Calculated properties

Within r2SCAN, In2Cu3Ni in P-3m1 (biaxially strained by +2.4% in the (10-10) plane) (remark: doubtful) is found to have an energy relative to the unstrained cell of 7.215 meV/atom.
Mg4Hg2SeTe5 in P3m1 (-0.8% [11-20] uniaxial strain) was studied in PBEsol, where its energy relative to the unstrained cell equals 0.184 meV/atom and its uniaxial stress, positive in tension equals -0.241 GPa.
ordered Ga0.5Al0.5Sb in P2_1/m was studied in PET-OMAD-S (machine-learned potential) (remark: without LO-TO splitting), where its highest zone-center phonon frequency equals 317 cm-1.
Sc3ZnAl2 in P4/mmm (-1.5% biaxial strain in the (110) plane) was studied in HSEsol, where its theoretical band gap equals 0.00 eV.